At the r²SCAN on r²SCAN+rVV10 geometries level, a C atom (in a molecule with no bond to the surface; bonded to 3 H and Pt; one of 3 alike) of intact adsorbed Pt(MeCp)Me3 on a-Al2O3 (7.2 OH/nm²) (areal coverage of 0.90 per square nanometer) (remark: one small patch, and a learned potential made the glass; the surface is metastable, as it has a lower form) shows a ground-state Bader charge of C of -0.06 e, a Bader charge of C with the core hole (hole charge included) of -1.04 e, a Bader electrons gained by the adsorbate upon core-hole creation (overestimates the charge transfer) of 0.05 and a range of initial-state C 1s core-level shifts among like atoms (max − min) of 0.20 eV.